Computed values

Mo (Im-3m), step along [-111] on the (211) surface, unreconstructed, one layer high | LDA on rescaled PBEsol geometries (remark: not checked against measurements; not resolved from the numerical error) | step-step repulsion coefficient A (in an energy per length of A/w² for terraces of width w) -266 meV Å
amorphous InGaZnO$_{4}$ generated with a cooling rate of 270 K/ps, Ga atom (bonded to 5 O; 3.32 Å from the defect) at interstitial H (charge -1; as H on metal; nearest metals Ga at 1.6 Å, Zn at 2.5 Å, Zn at 2.8 Å, Ga at 3.1 Å and Ga at 3.2 Å) | r2SCAN (remark: not checked against measurements; a learned potential made the glass; usually not the lowest form at this charge; without the cell's charged background, about 0.2 eV higher per unit of positive charge; with the core hole its sign may differ) | initial-state Ga 1s binding-energy shift (relative to its element's mean in the defect-free film) -0.07 eV | initial-state Ga 1s binding-energy shift (relative to the same atom without the defect) -0.02 eV
clean Si(001)-2×1, reaction AsH2C(CH3)3(g) → AsHC(CH3)3* + H* (dissociative adsorption) at neighbouring atoms of two dimers in one row (bare Si and bare Si), 2.36 nm² cell | RPBE//r²SCAN+rVV10 (remark: not checked against measurements; the path was followed in a higher electronic state) | reaction energy (from the separated reactants to the product) -1.28 eV
clean tungsten (110) surface, reaction SiH3(NiPr2) → SiH2(NiPr2)* + H* (SiH3(NiPr2) = (diisopropylamino)silane) at a full inhibitor layer of butanethiol (bound by BuSH → C4H9* + S* + ½ H2; 2.7 per nm²), less one molecule per cell,, 1.48 nm² cell | r²SCAN+rVV10 (remark: not checked against measurements; from a constrained structure, not a true saddle) | transition-state energy (relative to the separated reactants) -3.04 eV | activation barrier (from the adsorbed state) 0.12 eV
alpha-quartz SiO$_{2}$ (#154), vanadium interstitial migration, path: the lowest for long-range travel along one line, charge +2 | HSE06 (remark: the supercell may bias an open shell's anisotropy; not checked against measurements) | slope of the migration barrier with tensile biaxial strain in the (001) plane -2 meV/% | slope of the migration barrier with tensile strain under uniaxial stress along [100] (minimum over orientations) -32 meV/% | slope of the migration barrier with tensile strain under uniaxial stress along [100] (maximum over orientations) 15 meV/%
wurtzite AlN (P63mc), O on N's site, charge +1, no free-carrier scattering, 1e20 defects/cm³, averaged over directions | r²SCAN + T-matrix and Boltzmann transport (remark: this method missed its lab check on dopants that give free carriers; the defect's scattering is probably a little low) | lattice thermal conductivity at 300 K (with only the defect's force-constant change) 300 W/(m K)
B2 NiAl (Pm-3m), Cu on Al's site | PBEsol (remark: not checked against measurements) | isotropic principal value of the elastic dipole (positive if it expands the crystal) -2.2 eV
aqueous-phase reaction between SiF$_{3}$(CH$_{2}$SiH$_{3}$) and H$_{2}$O forming SiH$_{3}$(CH$_{3}$) and SiF$_{3}$(OH), undissociated molecules at 1 mol/L in pure water, no explicit solvent | DLPNO-CCSD(T)/CBS//B3LYP-D4 plus ωB97M-V/SMD solvation (remark: checked against only a few measurements) | Gibbs energy of reaction at 25 °C -84.2 kJ/mol
the gas-phase ligand exchange TiI4 + SiH2Cl2 → TiClI3 + SiH2ClI | ωB97M-V//ωB97X-D3(BJ) (remark: not checked against measurements) | activation enthalpy at 298 K (from separated reactants, singlet path) 103.1 kJ/mol
amorphous ZrO2 on amorphous Al2O3, Al atom (bonded to 5 O at 1.82 to 1.97 Å; 1.6 Å from the defect's centre; 0.1 Å into the amorphous ZrO2 from the interface) at an O vacancy (charge +1; spin moment 1 μB; 1.7 Å into the amorphous ZrO2 from the interface) in a stack | PBEsol ΔSCF on HSE06 geometries (remark: atoms' shifts narrowly missed their lab check; one small model of the interface; the mean of any spin-split line; includes a wider rearrangement of the stack; the carrier is trapped on other atoms nearby; the frozen core made Al's shifts 12% off in test molecules) | core-level Al 2p binding-energy shift (relative to the same atom without the defect) -0.11 eV
MoSi2-type Au$_{2}$Al (#139), r2SCAN structure | LAK + Boltzmann transport with a constant mean free path (remark: the same calculation in r2SCAN missed its lab check; the lattice has imaginary phonons at 295 K in one or more functionals) | ordinary weak-field Hall coefficient at 295 K (negative if electron-like) (field along a) 1.77 ×10⁻¹⁰ m³/C | ordinary weak-field Hall coefficient at 295 K (negative if electron-like) (field along c) 1.51 ×10⁻¹⁰ m³/C | ordinary weak-field Hall coefficient at 295 K (negative if electron-like) (averaged over directions) 1.68 ×10⁻¹⁰ m³/C
second transition state in the aqueous cleavage of the Si-O bond of Si(CH2SiH3)(OH)2-OSiH3 (a cluster model of a low-k film or a silane's monolayer) by water, 3 further explicit waters, in pure water, associative path; at this point: Si-O breaks and H transfer | ωB97M-V/SMD//B3LYP-D4 | Si-O Wiberg bond order (bond to the leaving group) 0.41 | intrinsic atomic orbital charge on the central Si 1.77 e | intrinsic atomic orbital charge on the leaving O -0.95 e
hydroxylated ($\bar{1}$11) surface of monoclinic HfO$_{2}$, bearing 2.3 terminal and 2.3 bridging OH groups per square nanometre, reaction O-Hf(NEtMe)3* → O-Hf(NEtMe)(NMeCHMe)* + HNEtMe (hydrogen transfer between ligands; following O-H* + Hf(NEtMe)4 → O-Hf(NEtMe)3* + HNEtMe; the grafted Hf is bonded to two O of the surface), 1.31 nm² cell | r²SCAN+rVV10 (remark: not checked against measurements) | reaction energy (to the separated products) 2.33 eV | reaction energy (to the separated products, at the best site found) 2.21 eV | reaction energy (to the adsorbed products, before desorption) 1.12 eV | desorption energy of the gaseous product 1.21 eV
AlN (wurtzite), In content 8.33% of cation sites, stress-free, one quasi-random Al44In4N48 cell | r²SCAN+rVV10 | volume per cation site 21.48 Å³ | c/a ratio 1.605 | mean internal parameter u 0.3812
extra indium atom in amorphous hydrogenated silicon carbide (a-SiC:H) with H content of 42%, charge +1, Fermi level at mid-gap, mean over cells' lowest sites | r²SCAN+rVV10 on r²SCAN geometries (remark: not checked against measurements; the glass is a bond-switching model) | solution energy (against bulk In) 1.89 eV | solution energy (against a free In atom) -0.75 eV
hcp-Ru asymmetric 22° (10 $\bar{9}$ $\bar{1}$ 7)/(5 $\bar{1}$1 6 7) grain boundary with C impurities, lowest arrangement found, 3.37 solute atoms per nm² | RPBE (remark: not checked against measurements) | segregation energy from its most stable site in bulk Ru (negative if bound) (mean per solute atom) -1.40 eV
clean GaP(110) surface, reaction Be (adatom) + Ga (top layer) → Be (top layer) + Ga (adatom) (an adatom's exchange into the top layer), 1.25 nm² cell | HSE06-D3(BJ)//r²SCAN+rVV10 (remark: not checked against measurements) | activation barrier (from an intermediate) 0.71 eV | reverse barrier (from an intermediate) 1.77 eV
reaction Ni(CH2CHCH)(Cp)* → Ni(Cp)* + CH2CHCH* on Ni-terminated δ-Ni2Si(100) (axes b < a < c) | r²SCAN+rVV10//rev-vdW-DF2 (remark: this method puts whole depositions too far uphill) | reaction energy (each species adsorbed separately) 0.09 eV
hydroxylated monoclinic ZrO$_{2}$($\bar{1}$11), with 4.5 bridging OH per nm², etch step *Zr + *OH + HF(g) + H2O(g) → *Zr-F + H2O(g) + H2O(g) (HF turning OH into H2O, with H2O as the proton's relay), 1.33 nm² cell | ωB97M-V//r²SCAN+rVV10 (remark: not checked against measurements; no saddle was found; the barrier from the intact adsorbed state is unknown) | overall barrier (largest rise from any state to a later one, desorption included) 1.81 eV
amorphous In-Ga-Zn oxide (In:Ga:Zn = 1:3:6), O atom (bonded to 1 Ga and 3 Zn; 3.02 Å from the defect) at an O vacancy (charge 0; the missing O was bonded to 4 Zn; nearest metals Zn at 1.6 Å, Zn at 1.7 Å, Zn at 1.8 Å, Zn at 1.9 Å and Zn at 2.7 Å) | r2SCAN (remark: such values missed their lab check; a learned potential made the glass) | quadrupole coupling C_Q of ¹⁷O 2.77 MHz | field-gradient asymmetry η 0.37
amorphous In-Zn oxide (In:Zn = 1:3), O atom (bonded to 1 In and 3 Zn; 3.30 Å from the defect) at an O vacancy (charge +2; the missing O was bonded to 3 In and 1 Zn; nearest metals Zn at 1.7 Å, In at 2.6 Å, In at 2.7 Å, In at 2.8 Å and Zn at 3.2 Å) | LAK on r²SCAN geometries (remark: such values missed their lab check; a learned potential made the glass; includes a lasting rearrangement of the glass) | quadrupole coupling C_Q of ¹⁷O -2.10 MHz
Ge vacancy near the interface of pseudomorphic Si$_{0.75}$Ge$_{0.25}$ on Si(001), 7.6 Å into the Si0.75Ge0.25 from interface 1, at a site bonded to 2 Ge + 2 Si | HSE06 (remark: one site in one model; a nearby site is lower; a lower state of another sort isn't counted; this method missed its lab check; includes rebonding) | vertical level above valence band of Si0.75Ge0.25 (charge -1 to -2) 0.98 eV | relaxation energy after the vertical transition (charge -1 to -2) 0.41 eV | vertical level above valence band of Si0.75Ge0.25 (charge -2 to -1) 0.40 eV | relaxation energy after the vertical transition (charge -2 to -1) 0.18 eV | mass-weighted displacement ΔQ between the charge states (-1/-2) 7.3 amu^½ Å
initially bare wurtzite ZnO(10-10), after replacing 6.0 O per nm² by 2 Cl each, reaction O(surface) + 2 HCl(g) → 2 Cl(surface) + H2O(g), 1.34 nm² cell | rev-vdW-DF2//r²SCAN+rVV10 (remark: not checked against measurements) | mean reaction energy (from zero up to this coverage) -2.11 eV | mean reaction energy (from 4.5 per nm² up to this coverage) -2.00 eV
the aqueous cleavage of the Si-O bond of Si(CH3)(OH)2-OSiH3 (a cluster model of a low-k organosilicate) by acid hydrolysis with H3O⁺, 3 further explicit waters, etchant at 1 mol/L, associative path | r²SCAN-D4/SMD//B3LYP-D4 (remark: this method missed its lab check; probably too high, as the hydronium must stay beside the bond) | Gibbs energy of the reactant complex relative to the separated reactants (25 °C) 24.7 kJ/mol | Gibbs energy of the first transition state relative to the separated reactants (Si-O forms and 2 H transfers, 25 °C) 83.9 kJ/mol | Gibbs energy of the intermediate relative to the separated reactants (adduct, 25 °C) 85.2 kJ/mol | Gibbs energy of the second transition state relative to the separated reactants (Si-O breaks and H transfer, 25 °C) 82.8 kJ/mol | Gibbs energy of the product complex relative to the separated reactants (25 °C) 36.6 kJ/mol